{"formula": "TiNiGe half-Heusler", "xc": "PBEsol", "formation energy per atom [eV atom⁻¹]": -0.74}